First-principles data

crystal & symmetry & case & functional & remark & formation energy [eV] \\
\hline
Pb3S2Se & I4/mmm & neutral Pb vacancy (next to 2 S and 4 Se), 30-atom cell, from the pure elements & DFT-PBEsol & - & 2.16 \\
cubic AlH₃ & Fd3̄m & neutral Al vacancy defect (VAl), 64-atom host supercell, Al-rich regime & r²SCAN+D3(BJ) & doubtful: it includes the strain energy of another functional's geometry & 8.59 \\